According to r2SCAN, tetragonal Ca2TiO4 (space group P4122) (ε = +1.5% along [001], all other strain components zero) has a hole mass (harmonic mean over directions) of 2.150 m_e. According to r2SCAN, tetragonal BaLa2MgS5 (space group I4/mcm) (+1% uniaxial deformation along [110]) has a hole mass (harmonic mean over directions) of 0.756 m_e, an energy relative to the unstrained cell of 0.636 meV/atom and a uniaxial stress, positive in tension of 0.872 GPa. At the PBEsol level, orthorhombic Pb4CdS5 (space group Immm) shows a hole mass (harmonic mean over directions) of 0.359 m_e. According to PBEsol, monoclinic MgGaF5 (space group C2/c) (biaxially strained by -2.4% in the (100) plane) has a hole mass (harmonic mean over directions) of 3.591 m_e, an energy relative to the unstrained cell of 9.946 meV/atom and a mean in-plane stress, positive in tension of -5.719 GPa. At the PBEsol level, tetragonal Al4GaP5 (space group I-4) (keeping the Al4GaAs5 lattice) shows a hole mass (harmonic mean over directions) of 0.276 m_e, a shear modulus (Hill average) of 43.83 GPa, a Young's modulus (Hill average) of 102.1 GPa, an elastic constant C11 of 102.0 GPa and an elastic constant C12 of 21.63 GPa. At the HISS level, C6H6S6 (space group P21/c) (at 1.5 GPa) (remark: doubtful) shows a hole mass (harmonic mean over directions) of 4.396 m_e. At the PBEsol level, tetragonal PbZn4S5 (space group I-4m2) (remark: doubtful) shows a hole mass (harmonic mean over directions) of 0.387 m_e. According to PBEsol, monoclinic barium orthosilicate (space group P21/m) (biaxially strained by -2.4% in the (100) plane) (remark: doubtful: two programs disagree under PBEsol) has a hole mass (harmonic mean over directions) of 5.795 m_e. According to r2SCAN, Cd2B2SiO7 (space group P-421m) (remark: doubtful) has a hole mass (harmonic mean over directions) of 3.941 m_e. According to rVV10, monoclinic PbRuO3 (space group P21/m) has a hole mass (harmonic mean over directions) of 0.558 m_e. According to LDA, monoclinic SnBr2I2 (space group C2/c) (at 1 GPa) (remark: doubtful) has a hole mass (harmonic mean over directions) of 1.617 m_e. At the BEEF-vdW level, hexagonal RbLuTe2 (space group P63/mmc) shows a hole mass (harmonic mean over directions) of 0.396 m_e. At the PBEsol level, α-boron oxide (space group P3121) (ε = +3% along [0001], all other strain components zero) (remark: doubtful) shows a hole mass (harmonic mean over directions) of 3.522 m_e. At the vdW-DF-cx level, triclinic nitrogen (space group P-1) (remark: doubtful) shows a hole mass (harmonic mean over directions) of 5.385 m_e. According to r2SCAN, orthorhombic K2SI3Br3 (space group Fmm2) (+2.4% (001) biaxial strain, out-of-plane dimension fixed) (remark: doubtful) has a hole mass (harmonic mean over directions) of 0.875 m_e. According to PBEsol, ZnAl2O4 spinel (space group Fd-3m) (+1.2% biaxial strain in the (111) plane) has a hole mass (harmonic mean over directions) of 0.883 m_e, an energy relative to the unstrained cell of 3.447 meV/atom and a mean in-plane stress, positive in tension of 5.000 GPa. According to LDA, rhombohedral Na2HgMnCl6 (space group R3) (remark: doubtful) has a hole mass (harmonic mean over directions) of 1.218 m_e. At the r2SCAN level, vacancy-ordered double perovskite Cs2SnCl6 (space group Fm-3m) (remark: doubtful) shows a hole mass (harmonic mean over directions) of 1.881 m_e. At the rVV10 level, triclinic C4H10Br2CuN10 (space group P-1) (at 8 GPa) (remark: doubtful) shows a hole mass (harmonic mean over directions) of 2.510 m_e. According to rev-vdW-DF2, monoclinic lead oxalate (space group C2/c) (biaxially strained by +1.6% in the (010) plane) (remark: doubtful) has a hole mass (harmonic mean over directions) of 1.796 m_e. According to r2SCAN, trigonal KNaZnCdSbAs (space group P3m1) has a hole mass (harmonic mean over directions) of 0.106 m_e and a median energy of the optical transitions of 3.175 eV. At the PBEsol level, orthorhombic GeZrF6 (space group Cmme) (remark: doubtful) shows a hole mass (harmonic mean over directions) of 1.278 m_e. According to rSCAN, tetragonal K3Na2Br5 (space group I4/mmm) has a hole mass (harmonic mean over directions) of 1.488 m_e. At the PBEsol+D3(BJ) level, monoclinic Cd3Bi2S2Cl8 (space group C2/m) shows a hole mass (harmonic mean over directions) of 1.683 m_e.